PbRe2O6 (space group P4/mmm) | r2SCAN | calculated density: 9.67 g/cm^3 | energy above the convex hull of competing phases: 67 meV/atom | E_coh per atom: 5.46 eV atom⁻¹ | Fermi-level density of states: 0.30 per eV per atom
tetragonal Pt8RuMn (space group P4/m) | r2SCAN | calculated density: 19.02 g/cm^3 | energy above the convex hull of competing phases: 58 meV/atom | E_coh per atom: 5.66 eV atom⁻¹ | Fermi-level density of states: 1.21 per eV per atom
trigonal ZnPb2F6 (space group P31c) | PBEsol | calculated density: 7.75 g/cm^3
monoclinic LaNCl (space group C2/m) | r2SCAN+rVV10 | calculated density: 4.82 g/cm^3 | energy above the convex hull of competing phases: 77 meV/atom | E_coh per atom: 5.49 eV atom⁻¹
orthorhombic TiO2 (titanium dioxide) (space group Pmmn) | r2SCAN | calculated density: 3.86 g/cm^3 | E_coh per atom: 6.72 eV atom⁻¹ [expt.: TiO2 (phase not stated): cohesive energy = 1916 kJ/mol (atomization enthalpy from thermochemical formation enthalpies); TiO2 (tetragonal 4/mmm): density = 4250 kg/m³ (single crystal)]
cubic ThCs2Cl6 (space group Fm-3m) | r2SCAN | calculated density: 3.71 g/cm^3 | energy above the convex hull of competing phases: 15 meV/atom | E_coh per atom: 4.16 eV atom⁻¹
CrTcSbO6 (space group P42nm) | r2SCAN+U | calculated density: 6.21 g/cm^3
Ba2BiI (space group R-3m) | PBE | calculated density: 5.29 g/cm^3 | energy above the convex hull of competing phases: -62 meV/atom | E_coh per atom: 3.25 eV atom⁻¹